Calculated properties

beryllium iron ruthenium silicide Be$_4$Fe$_3$RuSi$_4$ (Imm2, orthorhombic) | r2SCAN | volume: 10.0 Å3/atom
intermetallic Ca$_4$Mg (I4/m, tetragonal) | r2SCAN+D3(BJ)-ATM | N(E) within ~0.4 eV of E$_F$: 1.040 states/eV per atom
La3Cu (Imm2), (100) surface, 7.2 Å film | r2SCAN+SOC | work function φ: 2.86 eV
GaAl2P3 (C2221), (110) surface, 5.2 Å film | HSE06 | computed minimum direct band gap: 2.535 eV
W$_3$MoSe$_7$Te (Pm, monoclinic), Te$_\text{Se}$[0] (site 4 of 7), 24-atom supercell, referenced to the pure elements | r2SCAN+D3(BJ) | energy of formation: 0.89 eV
TiSi$_2$C$_3$ (Cm, monoclinic), Vac$_\text{Ti}$[0] (site 2 of 2), 48-atom simulation cell | r2SCAN | computed widest gap in the density of states around E$_F$: 0.697 eV | computed HOMO-LUMO gap: 0.697 eV
(100) tetragonal LaNaRb2F6 surface (I4/m), slab thickness = 6.3 Å | HISS | computed minimum direct band gap: 8.176 eV
hafnium titanium vanadium oxide Hf$_2$TiVO$_8$ (Pmmm, orthorhombic), Va$_\text{O}$[0] (next to 1 Hf and 2 Ti), 36-atom simulation cell | r2SCAN | total spin magnetic moment of the cell: 5 Bohr magnetons | largest atomic spin magnetic moment: 1.318 Bohr magnetons
sodium lithium tin bromide NaLiSn$_2$Br$_6$ (R3, rhombohedral), Na$_\text{Sn}$[0] (site 1 of 2), 30-atom simulation cell | PBEsol (remark: doubtful: the moment doesn't fit the electron count, so bands are partly filled on this k-mesh) | computed widest gap in the density of states around E$_F$: 2.216 eV | computed HOMO-LUMO gap: 0.000 eV
YSO (Cmce, orthorhombic) | PBEsol (remark: without LO-TO splitting) | maximum zone-center phonon frequency (no LO-TO splitting): 569 cm⁻¹
Pb$_3$Sn$_2$Se$_2$Te$_3$(11$\bar{2}$0) surface (R3m, rhombohedral), 4.4 Å thin film | r2SCAN | computed bandgap energy: 1.40 eV
lutetium titanium oxide Lu$_2$TiO$_5$ (Cmcm, orthorhombic), (001)-oriented surface, 10.3 Å thin film | r2SCAN+D3(BJ)-ATM | ionisation energy: 4.66 eV
magnesium silver germanide Mg$_4$Ag$_3$Ge (R$\bar{3}$m, rhombohedral), (11$\bar{2}$0)-oriented surface, 4.7 Å thin film | PBEsol | specific surface energy: 0.84 J/m^2
Ti$_3$Al$_3$Si$_2$C$_4$ (P$\bar{3}$m1, trigonal) | PBEsol | N(E) within ~0.4 eV of E$_F$: 0.277 states/eV per atom
HgZn$_3$STe$_3$ (Amm2, orthorhombic) | HSE06 | unit-cell parameter a: 4.314 Å | b-axis lattice constant: 8.581 Å | cell parameter along the c axis: 12.15 Å | crystallographic density D$_x$: 5.993 g/cm³ | average nearest-neighbour interatomic distance: 2.533 Å | min. internuclear distance: 2.374 Å
Hg$_2$Zn$_3$S$_4$Se(010) surface (Cm, monoclinic), 5.9 Å thin film | HSE06 | computed minimum direct band gap: 2.525 eV
Hf2Co6B, (111) film, about 9 Å thick (on the ordered crystal's own axes), with Ni for the outermost Co | PBEsol | average nearest-neighbour interatomic distance: 2.083 Å | thickness excluding van der Waals radii: 6.471 Å | distance from a substituent to the closest unsubstituted atom of the slab: 1.938 Å
ZrTe (P4/nmm), sheet, 1 layer | sX-LDA | computed bandgap energy: 0.00 eV
Cu$_2$InBS$_4$ (I$\bar{4}$, tetragonal), Sb$_\text{S}$, 1 of 20 replaced | AM05 | total spin magnetic moment of the cell: 0.994 Bohr magnetons | largest atomic spin magnetic moment: 0.161 Bohr magnetons
ruthenium gallium fluoride RuGaF$_6$ (R$\bar{3}$, rhombohedral) | r2SCAN | unit-cell parameter a: 4.954 Å | cell parameter along the c axis: 13.44 Å
intermetallic Co$_2$Al$_5$ (P6$_3$/mmc, hexagonal), Ni$_\text{Co}$ (6-fold site), 1 of 8 replaced | r2SCAN+rVV10 | N(E) within ~0.4 eV of E$_F$: 0.254 states/eV per atom
NaTaN2 (I-42d), neutral N vacancy, 32-atom cell, from the pure elements | HSE06 (remark: doubtful: it includes the strain energy of another functional's geometry) | energy of formation: 3.89 eV
Cu$_2$HgGeSTe$_3$(010) surface (Cm, monoclinic), 12.7 Å thin film | PBEsol | computed bandgap energy: 0.34 eV
Sr$_3$PbSb$_2$O (I4mm, tetragonal) | SevenNet-0 (machine-learned potential) (remark: doubtful) | mixing energy relative to Sr$_4$Sb$_2$O and Pb$_4$Sb$_2$O in the I4mm structure: -81.63 meV atom⁻¹